DFT results

Calculations on the reaction O-H* + SiH3(nBu) → O-SiH2(nBu)* + H2 (SiH3(nBu) = butylsilane) on amorphous HfO₂ with 6.7×10¹⁴ OH/cm² (1.19 nm² periodic slab model) with HSE06-D3(BJ)//r²SCAN+rVV10 (remark: not checked against measurements; one patch of a glass that a learned potential made) yield a reaction energy to the adsorbed products, relative to the separated reactants of -1.49 eV, a net reaction energy with reactants and products at infinite separation of -1.38 eV, a ΔE_rxn (separated reactants → separated products, surface annealed) of -1.54 eV and a desorption energy E_des of the gas-phase product of 0.10 eV.